Calculated properties

amorphous InGaZnO$_{4}$ cooled from the melt at 270 K/ps, O atom (bonded to 2 In and 1 Ga at 1.84 to 2.17 Å), undefected host, quenched structure no. 1 by LAK on r2SCAN geometries (remark: such values missed their lab check; a learned potential made the glass) => ¹⁷O C_Q 5.82 MHz